| formula | symmetry | case | functional | remark | result | measured |
|---|---|---|---|---|---|---|
| monoclinic InSe | C2/m | sheet, 2 layers | HSE06@PBE | - | calculated direct band gap 2.318 eV | bulk InSe (rhombohedral, R3m): smallest direct gap 1.35 eV |
| rhombohedral ordered Mg0.4Zn0.6O | R3m, #160 | manganese at the zinc position (site 3 of 3), doped with 11.1% manganese | PBEsol | - | calculated widest DOS gap near the Fermi level EF 0.595 eV; calculated ε(lowest unoccupied) − ε(highest occupied) 0.000 eV | Mg0.4Zn0.6O (alloy, wurtzite, P63mc): optical gap 4.35 eV (film, 298 K, direct-gap plot, excitonic edge, barrier layer, optical transmittance) |
| monoclinic IrCo6 | C2/m, #12 | - | PBEsol | - | volume 11 Å3/atom | - |
| trigonal Cd3Mg3S4Se2 | P3m1, #156 | - | PBE | - | electron band mass 0.18 m_0 | - |
| orthorhombic ordered Hf0.5Ti0.5O2(1 0 0) slab | Pmn21, #31 | thickness t = 5.8 Å | PBEsol | - | conduction band minimum below the vacuum level 3.4 eV | - |
| rhombohedral ordered AlP0.5As0.5(11-20) slab | R3m, #160 | thickness t = 9.9 Å | revTPSS | - | conduction band minimum below the vacuum level 4.7 eV | - |
| α-cristobalite-like CO2(0 0 1) slab | - | thickness t = 16.9 Å | B3LYP | - | calculated direct band gap 8.082 eV | - |
| GaSb | - | (100) film, about 11 Å thick | vdW-DF-cx | - | density of states N(E) averaged over approximately EF ± 0.2 eV 0.359 states/eV per atom | - |
| hexagonal NbMoTe4 | P-6m2, #187 | neutral interstitial molybdenum, periodic cell with 24 atoms | optB88-vdW | doubtful | density of states N(E) averaged over approximately EF ± 0.4 eV 0.354 states/eV per atom | - |
| CrMnTe2 | P-3m1 | (11-20) surface, 8.4 Å film | PBE | - | density of states N(E) averaged over approximately EF ± 0.2 eV 0.579 states/eV per atom; near-EF spin polarization -10.21 %; largest local spin magnetic moment μ_spin 3.869 μ_B | - |
| orthorhombic LiH2N | Fddd, #70 | - | PBEsol | - | largest normal-mode wavenumber at the simulation cell's Brillouin-zone center 3391 cm-1 | - |
| orthorhombic MoP2(0 1 0) slab | Cmc21, #36 | thickness t = 22.3 Å | LDA | doubtful: it includes the strain energy of another functional's geometry | surface energy γ 1.7 J/m2 | - |
| cubic Mg2Si | Fm-3m, #225 | neutral interstitial silicon, periodic cell with 24 atoms | HSE06 | - | calculated ε(lowest unoccupied) − ε(highest occupied) 0.000 eV | - |
| trigonal SnGe2SeTe2 | P3m1, #156 | gallium at the germanium position (3-fold site), 1 out of 8 | PW91 | doubtful: it includes the strain energy of another functional's geometry | substitutional energy -0.1 eV | - |
| trigonal SnSeTe | P3m1, #156 | two-dimensional crystal, thickness of 2 layers | PBE+D3(BJ) | - | cleavage energy Ecl 0.5 J/m2 | - |
| t-HfO2(1 0 0) slab | - | thickness t = 7.1 Å | PET-OMAD-S+D3(BJ) (machine-learned potential) | - | surface energy γ 1.7 J/m2 | - |
| orthorhombic HfTiN | Cmmm, #65 | - | PBEsol | - | volume 14 Å3/atom | - |
| tetragonal Ge3C | P-4m2, #115 | - | MACE-MPA-0 (machine-learned potential) | - | volume 17 Å3/atom | - |
| TiCrI6 | R3 | sheet, 3 layers | LDA+U | - | net magnetization 0.5 μB per atom | - |
| monoclinic HfSnSe4 | Pc, #7 | - | TPSS | - | calculated VBM–CBM gap 0.0 eV | - |
| trigonal Cd3S2Se | P3m1, #156 | - | WC | - | calculated widest DOS gap near the Fermi level EF 0.705 eV; calculated ε(lowest unoccupied) − ε(highest occupied) 0.705 eV | - |
| SiC | Pmma | Al substituting for Si (next to 4 C), 1 in 16 | WC | - | density of states N(E) averaged over approximately EF ± 0.4 eV 0.103 states/eV per atom | - |
| bcc Fe | Im-3m, #229 | substitutional manganese atom, doped with 12.5% manganese | PBE | - | density of states N(E) averaged over approximately EF ± 0.4 eV 1.079 states/eV per atom; near-EF spin polarization 42.89 %; net μ_spin per cell 16.38 μ_B; largest local spin magnetic moment μ_spin 2.244 μ_B | - |
| orthorhombic MoW5CoIr | Pmm2, #25 | - | PET-OMat-S (machine-learned potential) | - | Hill shear modulus 110.1 GPa; Hill Young's modulus EH 291.6 GPa; largest normal-mode wavenumber at the simulation cell's Brillouin-zone center 278.2 cm-1; mixing energy relative to Mo6CoIr and W6CoIr in the Pm-3 structure -2.321 meV per atom | - |